Simulation summary

1. monoclinic hafnium oxide in P21/c, no. 14, interstitial N atom paired with a Ti substitutional on Hf (N_{i}–Ti_{Hf}), charge +3: r²SCAN (remark: such values missed their lab check, which had only other elements) ΔEB(Hf 4f) w.r.t. perfect bulk (initial-state approx., 1 atom, 3.3 Å from defect center) 0.82 eV, ΔEB(Hf 4f) w.r.t. perfect bulk (initial-state approx., 1 atom, 3.5 Å from defect center) 0.42 eV, ΔEB(Hf 4f) w.r.t. perfect bulk (initial-state approx., 1 atom, 3.7 Å from defect center) 0.68 eV, ΔEB(Hf 4f) w.r.t. perfect bulk (initial-state approx., 1 atom, 3.8 Å from defect center) 0.49 eV